DFT results

Compound & Symmetry & Case & Method & Remark & Result \\
\hline
FeSi-type AlPd & - & Zn$_{\mathrm{Pd}}$ defect, 1 of 16 replaced & HISS & - & D(E) averaged from about 0.4 eV below to about 0.4 eV above E$_F$ 0.122 states/eV per atom \\
I$_3$InSn & C2/m & (110) slab, film thickness 8.6 Å & SOGGA & - & E$_{vac}$ − E$_{CBM}$ 3.48 eV \\
pyrite-type GeN$_2$ & - & - & PBEsol & - & average volume per atom 8.6 Å^3/atom \\
Li2SrPH & Cmcm & - & HSE06 & - & formation enthalpy -0.82 eV per atom \\
ordered Rb$_{0.5}$K$_{0.5}$Au(010) surface & Amm2, #38 & 9.3 Å film & PBEsol & doubtful: the cells may differ in a second way, such as a distortion that only some of them made, so their differences needn't come from the stated change & surface formation energy 0.33 J m⁻² \\
GeLa$_4$Ru$_4$Si$_2$Sn & I4mm & - & optB88-vdW & - & D(E) averaged from about 0.4 eV below to about 0.4 eV above E$_F$ 0.712 states/eV per atom \\
Al$_3$Ga$_2$Mg$_2$ & C2/m & (010) slab, film thickness 10.1 Å & PBEsol & - & work function 4.27 eV \\
CoAlGe & P4/nmm & (100) surface, 5.8 Å film & r2SCAN & - & magnetic moment per atom 0.11 μB/atom \\
Pt$_5$Ti$_3$ & P4/mmm & (110) slab, film thickness 11.7 Å & SevenNet-0 (machine-learned potential) & - & surface formation energy 0.97 J m⁻² \\
famatinite-type Ga$_3$InN$_4$ & - & (100) slab, film thickness 11.6 Å & HSE06 & - & ⟨d$_{NN}$⟩ 1.901 Å; slab thickness between the outermost nuclei 10.85 Å; shortest interatomic distance 1.211 Å \\
Al$_2$Ga$_2$Yb & I4/mmm & neutral N$_{\mathrm{i}}$ defect, periodic cell with 25 atoms & HISS & doubtful & D(E) averaged from about 0.4 eV below to about 0.4 eV above E$_F$ 0.214 states/eV per atom \\
Co$_2$HfNi$_2$Zn$_2$Zr & P$\bar{4}$m2 & - & HSE06 & - & D(E) averaged from about 0.4 eV below to about 0.4 eV above E$_F$ 0.550 states/eV per atom \\